DFT results

AlCrO3 in R32 by HSE06 (on a learned potential's structures, which DFT didn't relax again where its forces were small, with any size correction from that potential's own relaxations, and in HSE06's lattice) (remark: here with no correction for the supercell's size) → Em(V_O) along the lowest-barrier path (HSE06) 1.76 eV
MgAs₂O₆ in P3̄1m, #162, ion: O, by: vacancy, directions: 1 by a search for hops corrected in HSE06 (with a learned potential, which alone relaxed some or all structures) (remark: here with no correction for the supercell's size) → Em(V_O) along the lowest-barrier path (HSE06) 1.24 eV
Pt₂ThO₆ in P3̄1m, #162, ion: O, by: vacancy, directions: 1 by a search for hops corrected in HSE06 (with a learned potential, which alone relaxed some or all structures) (remark: here with no correction for the supercell's size) → Em(V_O) along the lowest-barrier path (HSE06) 1.60 eV
Bi₂HgO₄ in P2₁/c, #14, ion: O, by: vacancy, directions: 1 by a search for hops corrected in HSE06 (with a learned potential, which alone relaxed some or all structures) → Em(V_O) along the lowest-barrier path (HSE06) 0.02 eV
YScTiO₅ in Pnma, #62, ion: O, by: vacancy, directions: 1 by HSE06 (on a learned potential's structures, which DFT didn't relax again where its forces were small, with any size correction from that potential's own relaxations, and in HSE06's lattice) (remark: here with no correction for the supercell's size) → Em(V_O) along the lowest-barrier path (HSE06) 0.35 eV
LaGdUO₆ in Imm2, #44 by a search for hops corrected in HSE06 (with a learned potential, which alone relaxed some or all structures) → Em(V_O) along the lowest-barrier path (HSE06) 0.44 eV